rev-vdW-DF2 gives In in place of one Si atom in the top plane of the Ni/Si-terminated NiSi(010) surface (axes b < a < c) a height of In above the clean surface's top atoms of 0.60 Å, a displacement of In from the lattice site of 0.68 Å, a distance from In to the nearest Ni of 2.65 Å, a distance from In to the nearest Si of 3.05 Å, a Bader charge of In of 0.35 e and a largest displacement of a host atom of 0.12 Å. rev-vdW-DF2 predicts that a single In-for-Si substitution in the terminating Co/Si plane of CoSi2(110) has a height of In above the clean surface's top atoms of 0.65 Å, a displacement of In from the lattice site of 0.74 Å, a distance from In to the nearest Co of 2.60 Å, a distance from In to the nearest Si of 2.69 Å, a Bader charge of In of 0.39 e and a largest displacement of a host atom of 0.20 Å.